{"compound": "ordered Hf0.5Zr0.5O2", "space_group": "No. 7", "system": "La–Si complex (La(Zr)–Si(Hf)), polar orthorhombic phase, Hf and Zr in alternate (001) planes, charge 0, spin 1/2, about C1 symmetry, nucleus: Zr with 7 O at 2.03 to 2.41 Å, 2.05 Å from the atom with the most spin", "method": "PBEsol on HSE06 geometries", "remark": "a lower, rearranged state exists; the isotropic part is numerically unsure by about 3 MHz; the isotropic part lacks core polarization", "isotropic hyperfine parameter a for zirconium-91 [MHz]": 6.82}
{"compound": "monoclinic zirconium(IV) oxide", "system": "Se substitutional on O, charge +3, spin 1/2, on the O site with 3 Zr at a mean 2.09 Å, about C1 symmetry, nucleus: Zr with 7 O at 2.03 to 2.30 Å and 1 Se at 3.54 Å, 3.54 Å from the atom with the most spin", "method": "HSE06", "remark": "this charge is never the stable one; the isotropic part is numerically unsure by about 3 MHz; the isotropic part lacks core polarization", "isotropic hyperfine parameter a for zirconium-91 [MHz]": -4.49}